DFT (PBEsol) gives LuIn3 (space group Pm-3m) (on the lattice of LaIn3) a bulk modulus of 34 GPa.